Simulation summary

[DFT (PBEsol)] strontium gold phosphide SrAuP [P6̄m2, #187], (112̄0) face, 8.5 Å slab: theoretical E_gap = 0.1 eV
[DFT (PBEsol)] HfZr₂S₃Se₃, two-dimensional crystal: E_vac − E_VBM = 5.8 eV